When L12-ordered Fe3Au is calculated with LDA, the calculated band gap Eg is 0.00 eV.